First-principles data

Ti2TaMoC4 (Cm) by DFT (r2SCAN) → unit cell dimension a 5.361 angstrom, b-axis lattice constant 3.094 angstrom, lattice parameter c 10.26 angstrom, density 8.336 g/cm^3, avg. NN distance rNN 2.183 angstrom, average distance from Mo to its 6 nearest neighbors 2.190 angstrom